We ran HISS + transition-state theory with a kT/h prefactor on normal O site near the interface of an amorphous SiO2 film on amorphous InGaZnO4 (model 2) (2.9 Å into the amorphous SiO2 from interface 1, total charge +1, reaction: O-H → H on another O, sought towards the channel's middle) (remark: one path at one site in one model; only one step of a longer route, starting from an intermediate; not checked against measurements) and found that its log10 of the zero-point-corrected reverse rate per second (at 125 °C) is -11.9 and its log10 of the zero-point-corrected reverse rate per second (at 400 °C) is -1.5.

We ran HISS + transition-state theory with a kT/h prefactor on an N vacancy near the interface of Al2O3 on Al0.25Ga0.75N(0001) (0.9 Å into the Al0.25Ga0.75N from interface 2, the N face, (000-1), of Al0.25Ga0.75N against Al2O3, total charge +2, reaction: H in the N vacancy → the vacancy + H on a nearby anion) (remark: one path at one site in one model; the products have a lower arrangement; not checked against measurements) and found that its log10 of the zero-point-corrected reverse rate per second (at 125 °C) is 9.5 and its log10 of the zero-point-corrected reverse rate per second (at 400 °C) is 11.1.